| Crystal | Space group | Theory | Remark | Formation energy from the elements [eV/atom] |
|---|---|---|---|---|
| Ge<sub>2</sub>InGaS<sub>5</sub> | P3m1 | PBE | doubtful: it includes the strain energy of another functional's geometry | -0.36 |
| CuSn3 | P4/mmm | PBEsol | - | 0.06 |
| LiGaSiO4 | C2/m | AM05 | doubtful: it includes the strain energy of another functional's geometry | -2.23 |
| palladium nickel platinum germanide (Pd<sub>2</sub>NiPtGe<sub>4</sub>) | Pm | TPSS | doubtful: it includes the strain energy of another functional's geometry | -0.42 |